Crystal & Symmetry & System & Functional & Remark & Electron affinity [eV] \\
\hline
double perovskite Ba$_{2}$CaWO$_{6}$ & Fm-3m, #225 & (1 1 0) surface plane, film thickness 11.8 Å & HISS+SOC & - & 2.0 \\
strontium manganese fluoride (SrMn$_{2}$F$_{6}$) & P-31m, #162 & (10-11) surface plane, film thickness 14.0 Å & optB88-vdW & - & 2.5 \\
protactinium chloride (PaCl$_{4}$) & - & (001) thin film, ~8 Å thick, outermost Cl replaced by I & SCAN+rVV10 & - & 4.7 \\
Cd$_{3}$Hg$_{2}$STe$_{4}$ & R3m, #160 & (11-20) surface plane, film thickness 4.5 Å & DFT (LDA) & - & 3.7 \\
Cd$_{3}$Zn$_{2}$S$_{3}$Te$_{2}$ & I-4m2, #119 & (1 0 0) surface plane, film thickness 6.3 Å & DFT (PBEsol) & - & 4.1 \\
Ba$_{2}$CdTeO$_{6}$ & Fm-3m, #225 & (1 1 0) surface plane, film thickness 8.8 Å & DFT (r2SCAN) & - & 4.5 \\
zinc cadmium sulfide (Zn$_{2}$CdS$_{3}$) & Cmc2$_{1}$, #36 & (1 1 0) surface plane, film thickness 5.8 Å & HSE06@PBE & - & 3.4 \\
aluminum vanadium oxide (Al$_{2}$V$_{2}$O$_{7}$) & C2/c, #15 & (0 0 1) surface plane, film thickness 9.7 Å & r2SCAN+D3(BJ)-ATM & - & 5.0 \\
tin oxide (SnO$_{2}$) & - & nanosheet & r2SCAN+D3(BJ) & - & 5.4 \\
rubidium iridium telluride (RbIrTe$_{2}$) & R-3m, #166 & (11-20) surface plane, film thickness 8.2 Å & TASK & - & 2.4 \\
Nb2Sn3S7Se3 & Cm & sheet, 2 layers & rVV10 & doubtful & 5.6 \\
Bi$_{4}$S$_{5}$Se & C2/m, #12 & (0 1 0) surface plane, film thickness 4.0 Å & DFT (r2SCAN) & - & 4.1 \\